Simulation summary

formula & symmetry & case & functional & remark & result \\
\hline
HfTi$_{3}$O$_{8}$ & Cmmm & neutral missing Ti atom (VTi) (site 1 of 2), supercell size: 24 atoms, reference: pure elements & DFT-PBEsol & - & E$_{form}$ 15.35 eV \\
MnCoNi6 & P4/mmm & neutral Co vacancy, 32-atom cell, from the pure elements & MACE-MPA-0 (machine-learned potential) & - & E$_{form}$ 1.27 eV \\
ZrTiH$_{2}$ & Pm & - & vdW-DF-cx & - & near-Fermi-level density of states (DOS, window half-width ≈ 0.4 eV) 0.617 states/eV per atom \\
Ti2InC & P63/mmc & neutral C vacancy, 32-atom cell & DFT-PBEsol & - & mean outward displacement of first-shell atoms from the defect site 0.075 Å; maximum host-atom displacement Δr$_{max}$ 0.076 Å \\
SeS & C2 & neutral S-on-Se antisite defect (SSe) (site 1 of 2), 24-atom cell, S-rich growth conditions & PET-MAD-S 1.6 (machine-learned potential) & doubtful: it relaxed to a cell whose proportions differ from the given one's by over 8% & E$_{form}$ -0.01 eV \\
Sn$_{2}$PtS$_{3}$Se$_{3}$ & Cm & two-dimensional structure, 2-layer stack & HSEsol & doubtful & EA 4.79 eV \\
ZrAgGe & I4/mmm & (001) surface, 7.2 Å film & DFT-PBE & - & E$_{vac}$ − E$_{F}$ 3.79 eV \\
SrAu$_{5}$ & P6/mmm & neutral missing Sr atom (VSr), 54-atom host supercell & DFT-r2SCAN & - & near-Fermi-level density of states (DOS, window half-width ≈ 0.4 eV) 0.311 states/eV per atom \\